Calculations on TaNb3CN in Cm, no. 8 with DFT-r2SCAN yield an average nearest-neighbor distance at the 3-coordinate Nb site of 2.181 angstrom.
With DFT-r2SCAN, we obtain for ordered Hf0.5Ti0.5NbN in Pm, no. 6 an average nearest-neighbor distance at the 3-coordinate Nb site of 2.185 angstrom.